DFT results

pristine Pt(111), reaction Ru(tmm)(CO)3 → C7H5O3Ru* + H* (by C-H scission; Ru(tmm)(CO)3 = tricarbonyl(trimethylenemethane)ruthenium) at a full inhibitor layer of acetic acid (bound by AcOH → C2H3O2* + ½ H2; 7.2 per nm²), less one molecule per cell,, 1.67 nm² surface unit cell / rev-vdW-DF2//r²SCAN+rVV10 (remark: not checked against measurements) / adsorbed-product state energy with respect to the isolated reactants: 1.54 eV
TiN (100), bare, reaction Mo(CO)6 → Mo(CO)5* + CO* at a full inhibitor layer of 2,2,6,6-tetramethyl-3,5-heptanedione (enol) (bound by Hthd → C11H19O2* + ½ H2; 1.7 per nm²), 1.78 nm² surface unit cell / r²SCAN+rVV10 (remark: not checked against measurements) / adsorbed-product state energy with respect to the isolated reactants: -0.32 eV
bare Ru(0001), reaction Ir(MeCp)(chd) → Ir(chd)* + MeCp* (Ir(MeCp)(chd) = (1,3-cyclohexadiene)(methylcyclopentadienyl)iridium), 1.01 nm² cell / optB88-vdW//r²SCAN+rVV10 (remark: not checked against measurements) / adsorbed-product state energy with respect to the isolated reactants (with annealing of the surface): -3.69 eV
Co native oxide surface model: wurtzite CoO(0001), 5.7 OH/nm², all bridging, reaction O-H* + Ru(tmm)(CO)3 → O-Ru(CO)3(tmm·H)* (Ru(tmm)(CO)3 = tricarbonyl(trimethylenemethane)ruthenium) at a full inhibitor layer of butanethiol (bound by BuSH + OH* → C4H9S* + H2O; 5.7 per nm²), less one molecule per cell,, 1.40 nm² surface unit cell / optB88-vdW//r²SCAN+rVV10 (remark: not checked against measurements; other bonds change too; this method nearly closes the oxide's gap) / adsorbed-product state energy with respect to the isolated reactants: 1.02 eV
a-SiO2 with an OH site density of 4.1 sites/nm², reaction Mo(MeCp)(CO)2(NO) → Mo(MeCp)(CO)(NO)* + CO (Mo(MeCp)(CO)2(NO) = dicarbonyl(methylcyclopentadienyl)(nitrosyl)molybdenum) at a full inhibitor layer of acetic acid (bound by AcOH + OH* → C2H3O2* + H2O; 3.4 per nm²), less one molecule per cell,, 1.45 nm² surface unit cell / HSE06-D3(BJ)//r²SCAN+rVV10 (remark: not checked against measurements; one patch of a glass that a learned potential made; the slab has a lower form) / adsorbed-product state energy with respect to the isolated reactants: 0.86 eV / reaction energy to the fully separated products, referenced to the separated reactants: 0.99 eV
a-HfO2 with an OH site density of 6.7 sites/nm², reaction O-H* + CoCp(CO)2 → O-Co(CO)2* + CpH (CoCp(CO)2 = dicarbonyl(cyclopentadienyl)cobalt), 1.19 nm² surface unit cell / r²SCAN+rVV10 (remark: not checked against measurements; one patch of a glass that a learned potential made; other bonds change too) / adsorbed-product state energy with respect to the isolated reactants: 0.34 eV / reaction energy to the fully separated products, referenced to the separated reactants: 0.69 eV / reaction energy for desorption of the gaseous product: 0.36 eV
Si(110) slab with one H adsorbed on each Si atom of the top layer, reaction Ru(dmbd)(CO)3 → Ru(dmbd)(CO)2* + CO (Ru(dmbd)(CO)3 = tricarbonyl(2,3-dimethylbutadiene)ruthenium), 1.25 nm² surface unit cell / ωB97M-V//r²SCAN+rVV10 (remark: not checked against measurements) / adsorbed-product state energy with respect to the isolated reactants: 0.38 eV / reaction energy to the fully separated products, referenced to the separated reactants: 0.55 eV / reaction energy for desorption of the gaseous product: 0.16 eV
pristine W(110), reaction C6H13F3NSi* → C3H4F3* + C3H9NSi* at a full inhibitor layer of (dimethylamino)dimethyl(3,3,3-trifluoropropyl)silane (bound by SiMe2(C2H4CF3)(NMe2) → SiC6H13NF3* + CH3*; 1.3 per nm²), 1.48 nm² surface unit cell / rev-vdW-DF2//r²SCAN+rVV10 (remark: r2SCAN+rVV10 missed its lab check on layers' densities and losses; the products may lie far above their lowest places) / ΔE_rxn to the adsorbed products: 0.12 eV